Task: estimate the r²SCAN result for Hf5Re2 in P63/mmc.
Answer: atomic volume 20.1 Å^3/atom

Task: estimate the r2SCAN+rVV10 result for NaMnF4 in C2/m, monoclinic.
Answer: E_form -2.96 eV/atom

Task: estimate the r²SCAN result for Ti2CuSb3 in P-4m2, tetragonal.
Answer: theoretical density 7.35 g/cm^3, energy above the convex hull of competing phases 71 meV/atom, cohesive energy of the solid 3.81 eV/atom and electronic DOS g(E_F) 0.61 per eV per atom

Task: estimate the r2SCANh result for Cs2MnF4 in I4/mmm, tetragonal.
Answer: atomic volume 19.6 Å^3/atom

Task: estimate the r2SCAN+rVV10 result for CsHSO4·H2O in P1, triclinic.
Answer: net magnetic moment μ 0.00 μB/atom

Q: What does r2SCAN+rVV10 give for RhBi3 in Pnma, orthorhombic?
A: The net magnetic moment μ is 0.00 μB/atom.

Task: estimate the r2SCAN+U result for K4Ni3F12 in I41/amd, tetragonal.
Answer: maximum magnetic moment on an individual atom 1.70 μ_B, magnetic polarization J 0.00 T and min(E_non-FM) − E_FM -51 meV per magnetic atom

Q: What does r²SCAN give for Sr2NiSi in P63/mmc?
A: The atomic volume is 30.5 Å^3/atom.